Q: What does r²SCAN give for orthorhombic In3LaMgRh (Pmma)?
A: The density of states at the Fermi level is 0.41 per eV per atom.

Q: What does r²SCAN give for tetragonal BiOSe2Te (P4/nmm)?
A: The density of states at the Fermi level is 0.14 per eV per atom.

Q: What does r²SCAN give for tetragonal Au2LaPd5 (I4/mmm)?
A: The density of states at the Fermi level is 0.26 per eV per atom.

Q: What does r²SCAN give for rhombohedral O12P3Sn4 (R3c)?
A: The density of states at the Fermi level is 0.37 per eV per atom.

Q: What does r²SCAN give for Ru5Ir3 (Cmmm)?
A: The density of states at the Fermi level is 0.86 per eV per atom.

Q: What does r²SCAN give for tetragonal Co2HfSi2 (I4/mmm)?
A: The density of states at the Fermi level is 0.40 per eV per atom.

Task: estimate the r²SCAN result for tetragonal AuBa2Ga4Ge3 (P-4m2).
Answer: density of states at the Fermi level 0.35 per eV per atom

Q: What does r2SCAN+rVV10 give for TaWTe4 (Pmn21)?
A: The density of states at the Fermi level is 0.37 per eV per atom.

Task: estimate the r2SCAN+rVV10 result for rhombohedral P2Te4Ti5 (R-3m).
Answer: density of states at the Fermi level 0.34 per eV per atom

Task: estimate the r2SCAN+rVV10 result for SnSbSe4 (P2/m).
Answer: density of states at the Fermi level 0.36 per eV per atom

Q: What does r²SCAN give for cubic PdRhZnZr (F-43m)?
A: The density of states at the Fermi level is 0.63 per eV per atom.

Task: estimate the r²SCAN result for monoclinic Au11CaSn (C2/m).
Answer: density of states at the Fermi level 0.27 per eV per atom

Task: estimate the r²SCAN result for tetragonal AsSc2Se (P4/mmm).
Answer: density of states at the Fermi level 0.38 per eV per atom

Task: estimate the r²SCAN result for orthorhombic Mo6NbV (Amm2).
Answer: density of states at the Fermi level 0.48 per eV per atom

Q: What does r²SCAN give for orthorhombic BNbTa (Cmcm)?
A: The density of states at the Fermi level is 0.50 per eV per atom.

Q: What does r²SCAN give for Ca2Pt5InAl2 (P4/mbm)?
A: The density of states at the Fermi level is 0.34 per eV per atom.

Q: What does r²SCAN give for Ti4GaSi7 (I-4m2)?
A: The density of states at the Fermi level is 0.26 per eV per atom.

Q: What does r²SCAN give for Ca3In2Sn3 (Cmcm)?
A: The density of states at the Fermi level is 0.53 per eV per atom.

Task: estimate the r²SCAN result for orthorhombic B2Co2Ta (Cmc2_1).
Answer: density of states at the Fermi level 0.67 per eV per atom

Task: estimate the r²SCAN result for monoclinic Co3P2Y (C2/m).
Answer: density of states at the Fermi level 0.37 per eV per atom

Q: What does r²SCAN give for Y2ScHfAs4 (P2/m)?
A: The density of states at the Fermi level is 0.21 per eV per atom.

Q: What does r²SCAN give for monoclinic MgS6Sc5 (C2/m)?
A: The density of states at the Fermi level is 0.38 per eV per atom.

Q: What does r²SCAN give for rhombohedral C3NO3Sc8 (R-3m)?
A: The density of states at the Fermi level is 0.19 per eV per atom.

Task: estimate the r²SCAN result for tetragonal La5SnZn2 (I4/mcm).
Answer: density of states at the Fermi level 0.73 per eV per atom

Q: What does r²SCAN give for orthorhombic LaPtZn (Pnma)?
A: The density of states at the Fermi level is 0.67 per eV per atom.

Task: estimate the r²SCAN result for orthorhombic Ni2RhSr2 (Immm).
Answer: density of states at the Fermi level 0.48 per eV per atom

Task: estimate the r2SCAN+rVV10 result for FeNbSe3 (P21/m).
Answer: density of states at the Fermi level 0.15 per eV per atom

Q: What does r²SCAN give for BaPd4Sn12 (Im-3)?
A: The density of states at the Fermi level is 0.42 per eV per atom.

Q: What does r2SCAN+rVV10 give for triclinic C28H12F2I2N4S12 (P-1)?
A: The density of states at the Fermi level is 0.097 per eV per atom.

Task: estimate the r2SCAN+rVV10 result for tetragonal Ag3InSb4Sr2 (P-4m2).
Answer: density of states at the Fermi level 0.20 per eV per atom

Q: What does r²SCAN give for trigonal Ni3SbZn2 (P-3m1)?
A: The density of states at the Fermi level is 0.44 per eV per atom.

Q: What does r²SCAN give for cubic Ru3W (Pm-3m)?
A: The density of states at the Fermi level is 0.86 per eV per atom.